Simulation summary

| formula | symmetry | functional | ratio of absorption cross-section to particle volume for a small sphere suspended in water at wavelengths of 400 to 700 nm [μm²/μm³] | ratio of absorption cross-section to particle volume for a small sphere suspended in water at wavelengths of 700 to 1350 nm [μm²/μm³] |
|---|---|---|---|---|
| Y-Co-Ni-Al compound Y2CoNiAl4 | Amm2 | DFT-r2SCAN | 17 | 5.7 |
| Y-Cu-Ag compound Y3Cu2Ag3 | P-62m | DFT-r2SCAN | 27 | 5.9 |
| barium silver arsenide Ba3Ag2As4 | C2/m | r2SCAN+rVV10 | 14 | 6.6 |
| Ca-Zr-Pd compound Ca4ZrPd5 | P4/mmm | DFT-r2SCAN | 35 | 4.4 |